At the r²SCAN level, the (100) surface of alpha-Sr2VO4 (space group I4/mmm) (3.8 Å film) shows a N(E) within ~0.2 eV of E_F of 0.187 states/eV per atom, a DOS spin polarization near E_F of 100 % and a maximum spin magnetic moment on a single atom of 0.820 μ_B.
At the r²SCAN level, a (110)-oriented surface of tetragonal Cu₄As (space group I4/m, tetragonal) (slab thickness = 4.1 Å) shows a N(E) within ~0.2 eV of E_F of 0.539 states/eV per atom.
According to GGA-PBEsol, a (110) film of La3Zn2Al (about 13 Å thick, with Ga for the outermost Al) has a N(E) within ~0.2 eV of E_F of 0.905 states/eV per atom.
At the GGA-PBEsol level, a (100)-oriented surface of orthorhombic La₅IrGa₂ (space group Pbam, orthorhombic) (slab thickness = 19.8 Å) shows a N(E) within ~0.2 eV of E_F of 1.100 states/eV per atom.
At the HSE level, a (010)-oriented surface of orthorhombic BaCu₂Ga₅ (space group Immm, orthorhombic) (slab thickness = 10.6 Å) shows a N(E) within ~0.2 eV of E_F of 0.269 states/eV per atom.
At the GGA-PBEsol level, a (110)-oriented surface of tetragonal Hf₃Fe₂In (space group P4/mmm, tetragonal) (slab thickness = 12.9 Å) shows a N(E) within ~0.2 eV of E_F of 0.764 states/eV per atom.
According to GGA-PBEsol, a (100)-oriented surface of tetragonal IrCoNi₂Al₄ (space group I4mm, tetragonal) (slab thickness = 4.0 Å) has a N(E) within ~0.2 eV of E_F of 0.747 states/eV per atom.
According to r²SCAN, a (110)-oriented surface of tetragonal ordered Ba₀.₈Sr₀.₂Zn (space group P4/mmm, tetragonal) (slab thickness = 5.6 Å) has a N(E) within ~0.2 eV of E_F of 1.043 states/eV per atom.
At the r2SCAN+rVV10 level, a (001)-oriented surface of monoclinic AuSn₃Sb (space group P2₁/c, monoclinic) (slab thickness = 17.8 Å) (remark: doubtful) shows a N(E) within ~0.2 eV of E_F of 0.423 states/eV per atom.
According to LDA, Zr4NbPd3 (space group P4/mmm) has a N(E) within ~0.2 eV of E_F of 1.120 states/eV per atom.
According to HSE, the (10-10) surface of PdSn (space group P63/mmc) (14.1 Å film) has a N(E) within ~0.2 eV of E_F of 0.455 states/eV per atom.
At the r2SCAN+SOC level, a (010)-oriented surface of orthorhombic HfTi₂N₂ (space group Immm, orthorhombic) (slab thickness = 8.2 Å) shows a N(E) within ~0.2 eV of E_F of 0.508 states/eV per atom.
At the N12 level, a (100)-oriented surface of tetragonal MnCoNi₂ (space group I4/mmm, tetragonal) (slab thickness = 3.5 Å) shows a N(E) within ~0.2 eV of E_F of 1.244 states/eV per atom, a DOS spin polarization near E_F of -66.91 % and a maximum spin magnetic moment on a single atom of 3.736 μ_B.
At the r²SCAN level, a thin (001)-oriented layer of Sc₅Si₂Te₂ (≈11-Å-thick layer with the outermost Sc substituted by Ga, indices in the ordered crystal's lattice basis) shows a N(E) within ~0.2 eV of E_F of 0.695 states/eV per atom.
According to GGA-PBEsol, a (110)-oriented surface of tetragonal Mg₅Rh₄In (space group P4/mmm, tetragonal) (slab thickness = 4.4 Å) has a N(E) within ~0.2 eV of E_F of 1.310 states/eV per atom.
At the r2SCAN+rVV10 level, a (101)-oriented surface of tetragonal HfAgGe₂ (space group P4/nmm, tetragonal) (slab thickness = 10.7 Å) shows a N(E) within ~0.2 eV of E_F of 0.552 states/eV per atom.
At the HSE level, a (101)-oriented surface of tetragonal V₄Ru₄Ni₅ (space group I4/m, tetragonal) (slab thickness = 10.4 Å) shows a N(E) within ~0.2 eV of E_F of 0.511 states/eV per atom.
At the r2SCAN+rVV10 level, a (110)-oriented surface of cubic Mg₂ScPd (space group F4̄3m, cubic) (slab thickness = 4.7 Å) shows a N(E) within ~0.2 eV of E_F of 1.046 states/eV per atom.
At the AM05 level, a (110)-oriented surface of cubic MgRuRhSi (space group F4̄3m, cubic) (slab thickness = 6.3 Å) (remark: doubtful) shows a N(E) within ~0.2 eV of E_F of 0.715 states/eV per atom.
At the HSE level, the (11-20) surface of TiTa2Ru4Al (space group R-3m) (4.3 Å film) shows a N(E) within ~0.2 eV of E_F of 0.482 states/eV per atom.
According to LDA, cubic Ta (space group Im3̄m, cubic) has a N(E) within ~0.2 eV of E_F of 1.386 states/eV per atom and a ⟨v_F⟩ of 5.894 10⁵ m/s.
According to r²SCAN, a (100)-oriented surface of orthorhombic Cu₅In (space group Cmmm, orthorhombic) (slab thickness = 5.7 Å) has a N(E) within ~0.2 eV of E_F of 0.320 states/eV per atom.
According to GGA-PBEsol, a (100)-oriented surface of orthorhombic La₅CoAu₂ (space group Pbam, orthorhombic) (slab thickness = 4.5 Å) has a N(E) within ~0.2 eV of E_F of 1.298 states/eV per atom.
According to HSE, a (110)-oriented surface of tetragonal Mg₅Zn (space group P4/mmm, tetragonal) (slab thickness = 8.9 Å) has a N(E) within ~0.2 eV of E_F of 0.323 states/eV per atom.